compound; symmetry; case; method; result
alpha-Si3N4; P31c; Re on Si's site, on the 6c site with 4 N neighbours at a mean 1.74 Å; DD-RSH-CAM; "minimum Re–N interatomic distance in charge state -4 2.10 Å; displacement of Re from the lattice site in charge state -4 0.58 Å; minimum Re–N interatomic distance in charge state -5 2.05 Å; displacement of Re from the lattice site in charge state -5 0.68 Å"
ScAl7N8; Cm, monoclinic; Re_Sc, an ordered alloy; HSE06; "minimum Re–N interatomic distance in charge state +4 1.81 Å; displacement of Re from the lattice site in charge state +4 0.03 Å; minimum Re–N interatomic distance in charge state +3 1.84 Å; displacement of Re from the lattice site in charge state +3 0.02 Å; minimum Re–N interatomic distance in charge state +2 1.90 Å; displacement of Re from the lattice site in charge state +2 0.06 Å"
h-boron nitride; P6_3/mmc, hexagonal; Re_B; DD-RSH-CAM; "minimum Re–N interatomic distance in charge state -1 1.96 Å; displacement of Re from the lattice site in charge state -1 1.37 Å; minimum Re–N interatomic distance in charge state -2 1.99 Å; displacement of Re from the lattice site in charge state -2 1.37 Å"
GaN (gallium nitride); -; Re_Ga; HSE06; "minimum Re–N interatomic distance in charge state +4 1.80 Å; displacement of Re from the lattice site in charge state +4 0.03 Å; minimum Re–N interatomic distance in charge state +3 1.86 Å; displacement of Re from the lattice site in charge state +3 0.05 Å; minimum Re–N interatomic distance in charge state +2 1.91 Å; displacement of Re from the lattice site in charge state +2 0.06 Å"